Computed values

With DFT-HSE06, we obtain for B$_{3}$AlP$_{3}$As in Amm2 (pressure: 3 GPa) a calculated VBM–CBM gap of 0.40 eV. Calculations on Al$_{2}$S$_{2}$ClBr in Cm with HISS yield a calculated VBM–CBM gap of 5.02 eV. With OFR2, we obtain for InB3N4 in Cm a calculated VBM–CBM gap of 0.69 eV. Calculations on MnHgCl$_{2}$ in C2/m (+2.4% (010) biaxial strain, out-of-plane dimension fixed) with DFT-HSE06 (remark: doubtful: it relaxed to a cell whose proportions differ from the given one's by over 8%) yield a calculated VBM–CBM gap of 2.71 eV. With optB88-vdW, we obtain for ScIn$_{2}$Al in P4/mmm a calculated VBM–CBM gap of 0.00 eV. With BLYP, we obtain for Na$_{3}$Ag$_{3}$Sb$_{2}$ in R$\bar{3}$m a calculated VBM–CBM gap of 0.59 eV. Calculations on HfOsIrAl in F$\bar{4}$3m (at the lattice parameters of TiOsIrAl) with DFT-HSE06 yield a calculated VBM–CBM gap of 1.22 eV. Calculations on CdZn$_{2}$STe$_{2}$ in I$\bar{4}$m2 (+1.5% axial strain in the [001] direction) with DFT-HSE06 yield a calculated VBM–CBM gap of 1.64 eV. With DFT-PBEsol, we obtain for Be$_{2}$PN$_{3}$ in Cmc2$_{1}$ (pressure: 10 GPa) a calculated VBM–CBM gap of 4.71 eV. Calculations on Pb3GeSe4 in P4/mmm (on the lattice of Pb3SnSe4) with HISS yield a calculated VBM–CBM gap of 0.79 eV. Calculations on barium fluorotitanate in R$\bar{3}$m (-1.2% axial strain in the [11$\bar{2}$0] direction) with B3PW91 yield a calculated VBM–CBM gap of 6.84 eV. Calculations on ordered Ga$_{0.5}$Al$_{0.5}$N in Cm (+2.25% axial strain in the [100] direction) with DD-r²SCANH yield a calculated VBM–CBM gap of 4.87 eV. Calculations on In2O3 in R-3 with DFT-HSE06 yield a calculated VBM–CBM gap of 2.74 eV. In the lab, In2O3 (Ia-3) shows a band gap of 2.7 eV. With BLYP, we obtain for Nb$_{4}$N$_{5}$ in I4/m (-0.75% axial strain in the [100] direction) a calculated VBM–CBM gap of 0.00 eV. With r²SCAN+rVV10, we obtain for ScInS2 in P63/mmc a calculated VBM–CBM gap of 0.61 eV. With DFT-HSE06, we obtain for LaNiZnSi in R3m a calculated VBM–CBM gap of 0.00 eV.